DFT results

DFT (PBEsol) run on RbCo2Se2 (I4/mmm) finished: lattice constant a = 3.814 Å, lattice constant c = 13.60 Å, density = 6.065 g/cm³, mean distance to the nearest neighbour = 2.531 Å, mean distance from Rb to its 20 nearest neighbours = 3.688 Å
r2SCAN meta-GGA run on (010)-oriented LaY2Ni4Zn2 surface (C2/m), 4.1 Å film (remark: doubtful) finished: density of states within about 0.2 eV of the Fermi level = 0.618 states/eV per atom